Computed values

Within HSE06 on r²SCAN geometries, a Zn atom (bonded to 5 O at 1.97 to 2.33 Å) in non-crystalline In–Ga–Zn oxide with [In]:[Ga]:[Zn] = 2:1:3 (defect-free, melt-quenched sample 7) (remark: such values missed their lab check; a learned potential made the glass) is found to have a nuclear quadrupole coupling constant C_Q of ⁶⁷Zn of 6.3 MHz.